Simulation summary

ilmenite-type cadmium metastannate, substitutional C on the O site (C_O), 1 in every 24 substituted by OFR2 -> total spin magnetic moment of the cell 1.999 μ_B, highest spin moment of any atom 0.757 μ_B
cubic zirconium vanadate (ZrV2O7) (Pa-3), substitutional Bi on the Zr site (Bi_Zr), 1 in every 4 substituted by r²SCAN+D3(BJ)-ATM -> total spin magnetic moment of the cell 1 μ_B, highest spin moment of any atom 0.169 μ_B
YCd2BiO6 (R3), neutral Cd vacancy (site 1 of 2), 40-atom cell by TASK -> total spin magnetic moment of the cell 2 μ_B, highest spin moment of any atom 0.209 μ_B
Li2TeI6, neutral Te vacancy in a sheet, 63-atom cell by r2SCAN meta-GGA -> total spin magnetic moment of the cell 2 μ_B, highest spin moment of any atom 0.178 μ_B
tetragonal V2Pt9Au (P4/mmm), substitutional Ni on the Pt site (Ni_Pt) (site 4 of 4), 1 in every 18 substituted by DFT (PBEsol) (remark: doubtful) -> total spin magnetic moment of the cell 1.135 μ_B
hexagonal BaAlBO3F2 (P-62c), substitutional Sn on the Al site (Sn_Al), 1 in every 6 substituted by DFT (PBEsol) -> total spin magnetic moment of the cell 1 μ_B, highest spin moment of any atom 0.182 μ_B
β-silver aluminate, substitutional P on the O site (P_O) (3-fold site), 1 in every 16 substituted by DFT-LDA -> total spin magnetic moment of the cell 0.997 μ_B, highest spin moment of any atom 0.433 μ_B
monoclinic ScIn2Al3N6 (Cm), substitutional Hg on the Al site (Hg_Al) (site 2 of 3), 1 in every 9 substituted by SOGGA11 -> total spin magnetic moment of the cell 0.990 μ_B, highest spin moment of any atom 0.203 μ_B